HSE06 ΔSCF on r2SCAN+rVV10 geometries predicts that a surface Zn atom (bonded to 3 O, and to O of the adsorbate; 1.6 Å below the adsorbate-free surface's top heavy atom) beside intact adsorbed acetic acid on pristine surface of amorphous InGaZnO4 (adsorption density 0.86 nm⁻²) (remark: its lab check passed, but had no case like this; one small patch, and a learned potential made the glass; at best metastable, as a reacted form is lower) has a Zn 2p3/2 binding energy shift relative to the substrate peak of 0.26 eV.
ωB97M-V//ωB97X-D3(BJ) gives the gas-phase ligand exchange HfI4 + AlH3 → HfHI3 + AlH2I (remark: not checked against measurements) an enthalpy change of the reaction at 298 K of 33.8 kJ/mol, a reaction Gibbs energy Δ_rG at 100 °C and 1 bar of 19.3 kJ/mol, a reaction Gibbs energy Δ_rG at 200 °C and 1 bar of 14.5 kJ/mol, a reaction Gibbs energy Δ_rG at 300 °C and 1 bar of 9.7 kJ/mol and a reaction Gibbs energy Δ_rG at 400 °C and 1 bar of 4.7 kJ/mol.
optB88-vdW//rev-vdW-DF2 gives the splitting of surface-bound SiIOC(CH3)(CHC(CH3)(O)) into surface-bound acac and SiI fragments on the RuSi(110) slab (structure type CsCl) terminated by Ru and Si (acac: acetylacetonate) (remark: not checked against measurements) a reaction energy with each species adsorbed separately of 0.48 eV.
r2SCAN on HSE06 geometries predicts that an In_Al center in sapphire (Al2O3) (charge +1, spin 1/2, about C1 symmetry, nucleus: Al with 6 O at 1.85 to 1.97 Å, 3.23 Å from the atom with the most spin) has a ²⁷Al C_Q of -2.10 MHz and an atomic spin population (Voronoi partitioning) of -0.003 electrons.
HSE06 on r2SCAN geometries gives an In atom (bonded to 4 O and 1 H; to 5 O without the defect; 1.98 Å from the defect) at interstitial H (charge -1; as H on metal; nearest metals In at 1.8 Å, In at 2.0 Å, Ga at 2.8 Å, In at 3.0 Å and In at 3.6 Å) in amorphous In-Ga-O with In:Ga = 1:2 (remark: such values missed their lab check, which had only other elements; a learned potential made the glass; usually not the lowest form at this charge; includes a lasting rearrangement of the glass) a nuclear quadrupole interaction constant C_Q(¹¹⁵In) of -188 MHz.
rev-vdW-DF2//r2SCAN+rVV10 predicts that SiH(NMe2)3 adsorbed on bare α-quartz SiO2(0001), closed by siloxane bridges (molecularly adsorbed at 0.70 per nm²) (remark: not checked against measurements) has a binding energy to the surface (negative if bound) of -0.47 eV.
PBE0-D3(BJ)//ωB97X-D3(BJ) gives gaseous Sc(SH)3 (name: tris(sulfanyl)scandium) (remark: not checked against measurements) a vertical ionisation energy (VIE) of 9.53 eV, an ionization energy (adiabatic) of 8.83 eV, an EA_vert of 1.22 eV, an adiabatic electron affinity (AEA) of 1.52 eV and a first VDE of the corresponding monoanion of 1.78 eV.
r2SCAN+rVV10 predicts that Rh(111) under a methylated silica monolayer that faces it with 2 metal-bound oxygens and 2 hydroxyl groups per Si8O12 cell (mimicking a low-k dielectric surface) (remark: not checked against measurements; an idealized interface; one of the cells came out magnetic) has an energy gained as the hydroxylated monolayer bonds to the metal and releases H2 (positive if favorable) of 0.374 J/m².
rev-vdW-DF2 gives the decomposition of surface-bound CH2C(CH)OH to surface-bound CH2C(CH)O and hydrogen adatom on Rh(111) (remark: this method missed its lab check) an energy barrier for the surface reaction from the adsorbed initial state of 0.85 eV.
DLPNO-CCSD(T)/CBS//B3LYP-D4 plus ωB97M-V/SMD solvation gives the splitting of the silicon–bromine bond of SiH2(SiH3)–Br (a cluster mimicking silicon etched with a halogen) by OH⁻ in water (3 additional explicit water molecules, 1 M etchant, direct pathway without adduct formation) (remark: this method missed its lab check; the change with temperature is unreliable; rough, as its top isn't a saddle) a log₁₀(k_TST/s⁻¹) per bond (80 °C, [etchant] = 1 M) of 6.5.
PBE0-D3(BJ)//ωB97X-D3(BJ) predicts that the gas-phase dissociative ionization e⁻ + Si(OMe)2(OtBu) → Si(OMe)2⁺ + OtBu + 2 e⁻ (remark: not checked against measurements) has an E_th (thermochemical, 0 K) of 11.29 eV.
LAK on r2SCAN geometries gives a Ga atom (bonded to 5 O; 3.05 Å from the defect) at an O vacancy holding one H (charge +1; as H on metal; the missing O was bonded to 3 Ga; nearest metals Ga at 1.8 Å, Ga at 2.0 Å, Ga at 2.3 Å, Ga at 3.1 Å and Ga at 3.2 Å) in amorphous Ga2O3 (remark: such values missed their lab check; a learned potential made the glass) a ⁷¹Ga NMR quadrupolar coupling parameter C_Q of -13.2 MHz.
HSE06 on r2SCAN geometries predicts that an extra Mg atom in organosilicate glass (SiCOH) whose bridges are one-quarter CH2 (+2 charge state, Fermi level at the middle of the gap, averaged over supercells using the most stable site in each) (remark: not checked against measurements; the glass is a bond-switching model) has a solution energy relative to a free magnesium atom of -0.60 eV.
ωB97M-V/SMD//B3LYP-D4 predicts that the first transition state in the aqueous cleavage of the Ga-N bond of Ga(OH)2(H2O)-NHGa(OH)2(H2O) (a cluster model of GaN) by HF2⁻ with NH4⁺ (3 further explicit waters, etchant at 1 mol/L, its parts already together, a path on which the metal first binds the new group; at this point: Ga-F forms) has a WBI of the Ga–N bond to the leaving group of 0.54, a q_IAO(central Ga) of 1.35 e, an IAO atomic charge on the departing N atom of -0.95 e and a Wiberg bond order (WBO) of the forming gallium–fluorine bond of 0.17.
B2GP-PLYP-D3(BJ)//ωB97X-D3(BJ) predicts that the gas-phase dissociative electron attachment e⁻ + SiMe(OMe)2 → SiMe(OMe) + OCH3⁻ (remark: not checked against measurements) has an E_th (thermochemical, 0 K) of 1.87 eV.
rev-vdW-DF2 predicts that MoO2Cl2(a) + H(a) → MoO2Cl(a) + HCl(a) on Mo3Si(110) (Si-terminated) (remark: this method missed its lab check) has an energy barrier measured from the isolated adsorbed reactants of 1.17 eV.